{"formula": "an intermediate of the gas-phase ligand exchange MoCl5 + Al(N(CH3)2)3 → Mo(N(CH3)2)Cl4 + Al(N(CH3)2)2Cl", "case": "doublet, with both the old and the new bonds", "xc": "ωB97X-V", "total Hirshfeld charge on the first reactant's atoms [e]": 0.04, "net spin population on the first reactant's atoms": 0.99}